Computed values

[r2SCAN+rVV10] Cu3PS4 (space group Pmn21): average electron effective mass = 0.85 m0
[DFT-r2SCAN] NaCl-type CaSe: average electron effective mass = 0.41 m0
[DFT-r2SCAN] Sr2SnO4 (space group Cmce): average electron effective mass = 0.41 m0
[DFT-r2SCAN] LiSbS₂ (space group Cc, #9): average electron effective mass = 0.32 m0
[DFT-PBE] Ag₂YBiS₄ (space group P3m1, #156): average electron effective mass = 0.22 m0
[r2SCAN+D4] Bi₂CdS₄ (space group C2/m, #12): average electron effective mass = 0.32 m0
[DFT-r2SCAN] ScIn₃O₆ (space group R3, #146): average electron effective mass = 0.30 m0
[DFT-r2SCAN] Zn₂TaN₃ (space group Cmc2₁, #36): average electron effective mass = 0.79 m0
[r2SCAN+rVV10] Tl17O7Br3 (space group P63/mmc): average electron effective mass = 0.33 m0
[DFT-r2SCAN] KFePdO₄ (space group P2/m, #10): average electron effective mass = 3.33 m0
[DFT-r2SCAN] Ba₃WO₆ (space group Fm-3m, #225): average electron effective mass = 0.71 m0
[r2SCAN+rVV10] Cs3Mn2GeCl9 (space group P63/mmc): average electron effective mass = 3.53 m0